Crystal	Symmetry	Theory	Result
N4 Ti2 W1 Zr1	Pmm2, no. 25	SevenNet-l3i5 (machine-learned potential)	Hill shear modulus 74.46 GPa; Young's modulus (Voigt–Reuss–Hill average) 201.4 GPa; ν (Hill average) 0.352; longitudinal acoustic velocity (polycrystalline average) 6.193 km/s; isotropic aggregate VS 2.958 km/s; Debye characteristic temperature from elastic data 453.6 K
aluminium vanadate (AlVO₄)	F-43m, no. 216	PET-OMAD-S (machine-learned potential)	Hill shear modulus 22.38 GPa; Young's modulus (Voigt–Reuss–Hill average) 62.32 GPa; elastic tensor component C11 114.4 GPa; elastic tensor component C12 87.19 GPa; elastic tensor component C44 31.28 GPa; ν (Hill average) 0.392
KPbIrH6	P3m1	GGA-PBEsol	Hill shear modulus 9.32 GPa; Young's modulus (Voigt–Reuss–Hill average) 23.97 GPa; elastic tensor component C11 56.40 GPa; elastic tensor component C12 20.49 GPa; elastic tensor component C13 6.49 GPa
MgCd3S3Se	Pm	PET-MAD-S 1.6 (machine-learned potential)	Hill shear modulus 16.74 GPa; Young's modulus (Voigt–Reuss–Hill average) 45.74 GPa; ν (Hill average) 0.366; longitudinal acoustic velocity (polycrystalline average) 4.258 km/s; isotropic aggregate VS 1.956 km/s; Debye characteristic temperature from elastic data 223.1 K
Al2 Ga5 In1 Sb8	R3m, no. 160	PET-OMAD-S (machine-learned potential)	Hill shear modulus 25.06 GPa; Young's modulus (Voigt–Reuss–Hill average) 63.78 GPa; elastic tensor component C11 84.56 GPa; elastic tensor component C12 29.96 GPa; elastic tensor component C13 24.54 GPa; elastic tensor component C33 93.00 GPa
SrCa2Cd	P4mm	PET-OMat-S (machine-learned potential)	Hill shear modulus 10.78 GPa; Young's modulus (Voigt–Reuss–Hill average) 26.98 GPa; elastic tensor component C11 32.81 GPa; elastic tensor component C12 9.15 GPa; elastic tensor component C13 14.55 GPa; elastic tensor component C33 21.53 GPa
K2AuBr2Cl2	Cmmm	MACE-MPA-0 (machine-learned potential)	Hill shear modulus 5.84 GPa; Young's modulus (Voigt–Reuss–Hill average) 15.12 GPa; Γ-point frequency of the computational cell's topmost phonon branch 228.6 cm⁻¹; mixing enthalpy with respect to P4/mmm K₂AuBr₄ and P4/mmm K₂AuCl₄ 2.288 meV atom⁻¹; ν (Hill average) 0.295; longitudinal acoustic velocity (polycrystalline average) 2.382 km/s
Ga1 Pt1 Rh2	P4/mmm, no. 123	PET-OMat-S (machine-learned potential)	Hill shear modulus 75.51 GPa; Young's modulus (Voigt–Reuss–Hill average) 201.9 GPa; elastic tensor component C11 277.9 GPa; elastic tensor component C12 145.1 GPa; elastic tensor component C13 189.2 GPa; elastic tensor component C33 261.9 GPa
Cd1 Mg2 Pb1 Se6 Zn2	Cm, no. 8	PET-OMat-S (machine-learned potential)	Hill shear modulus 14.23 GPa; Young's modulus (Voigt–Reuss–Hill average) 37.77 GPa; Γ-point frequency of the computational cell's topmost phonon branch 294.4 cm⁻¹; ν (Hill average) 0.327; longitudinal acoustic velocity (polycrystalline average) 3.349 km/s; isotropic aggregate VS 1.698 km/s
Pt3 Ta1	P4/mmm, no. 123	PET-MAD-S 1.6 (machine-learned potential)	Hill shear modulus 87.06 GPa; Young's modulus (Voigt–Reuss–Hill average) 231.5 GPa; elastic tensor component C11 353.4 GPa; elastic tensor component C12 134.2 GPa; elastic tensor component C13 174.8 GPa; elastic tensor component C33 366.0 GPa
Ba3 S2 Te1	P-3m1, no. 164	PET-OMAD-S (machine-learned potential)	Hill shear modulus 21.83 GPa; Young's modulus (Voigt–Reuss–Hill average) 55.22 GPa; elastic tensor component C11 66.01 GPa; elastic tensor component C12 22.86 GPa; elastic tensor component C13 29.10 GPa; elastic tensor component C33 58.22 GPa
NaSbN2	R-3m	PET-OMAD-S (machine-learned potential)	Hill shear modulus 71.80 GPa; Young's modulus (Voigt–Reuss–Hill average) 175.2 GPa; elastic tensor component C11 296.5 GPa; elastic tensor component C12 70.13 GPa; elastic tensor component C13 27.51 GPa; elastic tensor component C33 155.9 GPa
SnGeSSe	R3m	MACE-MPA-0 (machine-learned potential)	Hill shear modulus 13.42 GPa; Young's modulus (Voigt–Reuss–Hill average) 35.20 GPa; elastic tensor component C11 67.81 GPa; elastic tensor component C12 23.86 GPa; elastic tensor component C13 24.71 GPa; elastic tensor component C33 28.12 GPa
Ba1 Be2 P2	I4/mmm, no. 139	MACE-MPA-0 (machine-learned potential)	Hill shear modulus 37.28 GPa; Young's modulus (Voigt–Reuss–Hill average) 94.64 GPa; elastic tensor component C11 152.1 GPa; elastic tensor component C12 17.20 GPa; elastic tensor component C13 42.28 GPa; elastic tensor component C33 109.3 GPa
Al3 Ga3 In1 P4 Sb3	Cm, no. 8	PET-OMat-S+D3(BJ) (machine-learned potential)	Hill shear modulus 33.80 GPa; Young's modulus (Voigt–Reuss–Hill average) 86.04 GPa; Γ-point frequency of the computational cell's topmost phonon branch 427.2 cm⁻¹; mixing enthalpy with respect to Cm InGa₆P₄Sb₃ and Cm InAl₆P₄Sb₃ 0.502 meV atom⁻¹; ν (Hill average) 0.273; empirically estimated Vickers hardness 5.103 GPa
Ag1 Au2 Zn1	P4/mmm, no. 123	MACE-MPA-0 (machine-learned potential)	Hill shear modulus 19.57 GPa; Young's modulus (Voigt–Reuss–Hill average) 55.25 GPa; elastic tensor component C11 113.7 GPa; elastic tensor component C12 95.80 GPa; elastic tensor component C13 101.9 GPa; elastic tensor component C33 114.0 GPa